At the r2SCAN+rVV10 level, an isolated Pb atom on TiN(111) capped with a complete layer of O on the lattice sites of the next N layer (remark: an idealized termination) shows a shortest distance to an O atom at the most stable adsorption site of 2.30 angstrom, a height h at the preferred adsorption site, above the top atom of the clean surface of 1.72 angstrom, a Bader partial charge at the energetically preferred site of 1.35 e and a Hirshfeld spin moment (absolute value) of the adsorbed atom at its global-minimum adsorption site of 0.00 μ_B.